{"formula": "monoclinic RbFe12Si16O48", "sg": "C2", "xc": "r2SCAN+U+rVV10", "maximum local magnetic moment [Bohr magnetons]": 3.92, "saturation magnetization [T]": 0.01, "E(lowest non-FM order) − E(FM) [meV per magnetic atom]": -38}
{"formula": "MnHf2TaN5", "sg": "C2", "xc": "r2SCAN meta-GGA", "maximum local magnetic moment [Bohr magnetons]": 3.69, "saturation magnetization [T]": 0.00, "E(lowest non-FM order) − E(FM) [meV per magnetic atom]": -152}
{"formula": "orthorhombic KSrNbMoO6", "sg": "Fddd", "xc": "r2SCAN meta-GGA", "maximum local magnetic moment [Bohr magnetons]": 0.73, "saturation magnetization [T]": 0.00, "abs(P(EF)) [%]": 0.00, "E(lowest non-FM order) − E(FM) [meV per magnetic atom]": -38}
{"formula": "YMn3C", "sg": "Pm-3m", "xc": "r2SCAN meta-GGA", "maximum local magnetic moment [Bohr magnetons]": 3.00, "saturation magnetization [T]": 0.00, "abs(P(EF)) [%]": 0.00, "E(lowest non-FM order) − E(FM) [meV per magnetic atom]": -48.2}
{"formula": "triclinic CoRuO2(BO3)", "sg": "P-1", "xc": "r2SCAN+U", "maximum local magnetic moment [Bohr magnetons]": 2.45, "saturation magnetization [T]": 0.00, "E(lowest non-FM order) − E(FM) [meV per magnetic atom]": -169}
{"formula": "monoclinic LaFeC2", "sg": "Cc", "xc": "r2SCAN meta-GGA", "maximum local magnetic moment [Bohr magnetons]": 1.72, "saturation magnetization [T]": 0.00, "abs(P(EF)) [%]": 0.00, "E(lowest non-FM order) − E(FM) [meV per magnetic atom]": -71}
{"formula": "monoclinic Nb2Cr2Mn2Ga3C3", "sg": "C2/c", "xc": "r2SCAN meta-GGA", "maximum local magnetic moment [Bohr magnetons]": 2.67, "saturation magnetization [T]": 0.71, "abs(P(EF)) [%]": 8, "E(lowest non-FM order) − E(FM) [meV per magnetic atom]": 5}
{"formula": "Mn2MoF7", "sg": "C2", "xc": "r2SCAN+U", "maximum local magnetic moment [Bohr magnetons]": 4.25, "saturation magnetization [T]": 0.00, "E(lowest non-FM order) − E(FM) [meV per magnetic atom]": -14}
{"formula": "monoclinic InAlNbTe5", "sg": "P2_1", "xc": "r2SCAN+rVV10", "remark": "the magnetic order is undecided", "maximum local magnetic moment [Bohr magnetons]": 0.69, "saturation magnetization [T]": 0.04, "abs(P(EF)) [%]": 33, "E(lowest non-FM order) − E(FM) [meV per magnetic atom]": 0.0}
{"formula": "triclinic LaNbF7", "sg": "P-1", "xc": "r2SCAN+rVV10", "remark": "the magnetic order is undecided", "maximum local magnetic moment [Bohr magnetons]": 0.47, "saturation magnetization [T]": 0.00, "E(lowest non-FM order) − E(FM) [meV per magnetic atom]": -1}
{"formula": "CoFeIn2Th4As2O10", "sg": "P-4m2", "xc": "r2SCAN meta-GGA", "maximum local magnetic moment [Bohr magnetons]": 3.02, "saturation magnetization [T]": 0.00, "E(lowest non-FM order) − E(FM) [meV per magnetic atom]": -127.1}
{"formula": "orthorhombic TiPtCu2", "sg": "Pmm2", "xc": "r2SCAN meta-GGA", "maximum local magnetic moment [Bohr magnetons]": 0.39, "saturation magnetization [T]": 0.00, "abs(P(EF)) [%]": 0.00, "E(lowest non-FM order) − E(FM) [meV per magnetic atom]": -11}
{"formula": "monoclinic Cu3O4", "sg": "P2_1/c", "xc": "r2SCAN+U", "maximum local magnetic moment [Bohr magnetons]": 0.63, "saturation magnetization [T]": 0.00, "E(lowest non-FM order) − E(FM) [meV per magnetic atom]": -17}
{"formula": "orthorhombic V4Pd3Cu", "sg": "C222", "xc": "r2SCAN meta-GGA", "remark": "the magnetic order is undecided", "maximum local magnetic moment [Bohr magnetons]": 1.55, "saturation magnetization [T]": 0.70, "abs(P(EF)) [%]": 2, "E(lowest non-FM order) − E(FM) [meV per magnetic atom]": 9}
{"formula": "orthorhombic Cs3Mn3InAsF9", "sg": "C222", "xc": "r2SCAN meta-GGA", "maximum local magnetic moment [Bohr magnetons]": 4.27, "saturation magnetization [T]": 0.00, "E(lowest non-FM order) − E(FM) [meV per magnetic atom]": -28}
{"formula": "tetragonal iron disulfide", "sg": "I-42d", "xc": "r2SCAN+rVV10", "remark": "the magnetic order is undecided", "maximum local magnetic moment [Bohr magnetons]": 2.50, "saturation magnetization [T]": 0.00, "abs(P(EF)) [%]": 0.00}
{"formula": "CuCrTiO4", "sg": "C2/m", "xc": "r2SCAN+U", "remark": "the magnetic order is undecided", "maximum local magnetic moment [Bohr magnetons]": 2.43, "saturation magnetization [T]": 0.39, "E(lowest non-FM order) − E(FM) [meV per magnetic atom]": 0.0}
{"formula": "Li6Ni2CuN3", "sg": "P-3m1", "xc": "r2SCAN meta-GGA", "maximum local magnetic moment [Bohr magnetons]": 0.62, "saturation magnetization [T]": 0.00, "abs(P(EF)) [%]": 0.00, "E(lowest non-FM order) − E(FM) [meV per magnetic atom]": -24}
{"formula": "K3Li2Ti2F11", "sg": "Pmma", "xc": "r2SCAN+U", "remark": "the magnetic order is undecided", "maximum local magnetic moment [Bohr magnetons]": 0.72, "saturation magnetization [T]": 0.05}
{"formula": "MnIr6AlB", "sg": "F-43m", "xc": "r2SCAN meta-GGA", "maximum local magnetic moment [Bohr magnetons]": 3.87, "saturation magnetization [T]": 0.00, "abs(P(EF)) [%]": 0.00, "E(lowest non-FM order) − E(FM) [meV per magnetic atom]": -58}
{"formula": "monoclinic ZrVTe4", "sg": "P2_1/m", "xc": "r2SCAN+rVV10", "maximum local magnetic moment [Bohr magnetons]": 2.45, "saturation magnetization [T]": 0.00, "abs(P(EF)) [%]": 0.00, "E(lowest non-FM order) − E(FM) [meV per magnetic atom]": -42}
{"formula": "orthorhombic Mg2HfV2O6", "sg": "Pnma", "xc": "r2SCAN+U", "maximum local magnetic moment [Bohr magnetons]": 2.12, "saturation magnetization [T]": 0.00, "E(lowest non-FM order) − E(FM) [meV per magnetic atom]": -189}
{"formula": "monoclinic Ir2SiO6", "sg": "P2_1", "xc": "r2SCAN meta-GGA", "maximum local magnetic moment [Bohr magnetons]": 0.31, "saturation magnetization [T]": 0.00, "abs(P(EF)) [%]": 0.00, "E(lowest non-FM order) − E(FM) [meV per magnetic atom]": -7}
{"formula": "trigonal Nb3Fe8Zn", "sg": "P3m1", "xc": "DFT (PBEsol)", "maximum local magnetic moment [Bohr magnetons]": 1.30, "saturation magnetization [T]": 0.03, "abs(P(EF)) [%]": 8, "E(lowest non-FM order) − E(FM) [meV per magnetic atom]": -16}